Simulation summary

1. wurtzite AlN, Ca on the Al site next to Ca on the Al site (CaAl–CaAl), charge -1, spin 1/2, about Cs symmetry, nucleus: N with 4 Al at 1.87 to 1.91 Å, 2.83 Å from the atom with the most spin, mean of 2 alike: r2SCAN on HSE06 geometries quadrupole coupling eQVzz/h of ¹⁴N 0.18 MHz, net spin on the atom (in its Voronoi cell) 0.049 electrons